Calculated properties

excess carbon atom in a-Ti47N33O20, in one cell, at the highest saddle of the easiest endless path, with nearby atoms N 1.89, Ti 2.02, N 2.04, Ti 2.08, Ti 2.16, Ti 2.22, Ti 2.58 Å away, without zero-point energy | r²SCAN (remark: not checked against measurements; an unconverged hop may be higher; for H in metallic glasses such barriers are mostly above the measured ones; a learned potential made the glass) | E_P per atom, from diamond: 3.86 eV
excess oxygen atom in a-Ta39Al14N47, single cell, highest saddle of the easiest percolating path, neighbours Ta 2.01, Ta 2.04, Al 2.19 Å, no ZPE | PBEsol on rescaled r2SCAN geometries (remark: not checked against measurements; an unconverged hop may be higher; for H in metallic glasses such barriers are mostly above the measured ones; a learned potential made the glass) | permeation activation energy E_P per atom relative to O2 gas in its triplet state: -2.50 eV
an extra N atom in amorphous Ta50C25N25, mean over cells, without zero-point energy | PBEsol on rescaled r2SCAN geometries (remark: not checked against measurements; a cell of the glass isn't fully settled; the settled glass's own saddles weren't calculated, which makes the barrier unsure; leaves out a cell with no converged saddle; exchange with the host's own atoms wasn't searched, and may be easier; for H in metallic glasses such barriers are mostly above the measured ones; a learned potential made the glass) | overall activation barrier per atom for permeation from N2 in the gas phase: 1.17 eV
excess boron atom in a-Ti42Si8N50, in one cell, at the highest saddle of the easiest endless path, with nearby atoms N 1.50, N 1.55, Ti 2.24, Ti 2.44, Ti 2.44, Ti 2.46, Ti 2.83 Å away, without zero-point energy | PBEsol on rescaled r2SCAN geometries (remark: not checked against measurements; an unconverged hop may be higher; for H in metallic glasses such barriers are mostly above the measured ones; a learned potential made the glass) | activation energy of permeation per B atom, w.r.t. α-rhombohedral B: 1.37 eV | E_a for diffusion: 2.49 eV